Simulation summary

r2SCAN+rVV10 gives AgCuAl2Te4 (I-4) (at 300 K) a grain-interior phonon thermal conductivity parallel to a at 100 nm grain size of 2.1 W/m·K, an intragrain lattice thermal conductivity along b for a grain size of 100 nm of 2.1 W/m·K and a phonon thermal conductivity in the c direction inside one 100 nm grain of 1.6 W/m·K.
r2SCAN + spin-orbit coupling predicts that n-type conduction in Y2Te4O11 (C2/c) has a thermoelectric power at 300 K and a carrier density of 1e+18 cm⁻³ of -680 μV/K, a thermoelectric power at 300 K and a carrier density of 1e+19 cm⁻³ of -482 μV/K, a thermoelectric power at 300 K and a carrier density of 1e+20 cm⁻³ of -286 μV/K and a thermoelectric power at 300 K and a carrier density of 1e+21 cm⁻³ of -105 μV/K.